{"formula": "MnRhSb6", "sg": "C2/m, monoclinic", "xc": "r2SCAN+rVV10", "sizes of spin moments (with spin-orbit coupling, Mn) [μB]": 3.32}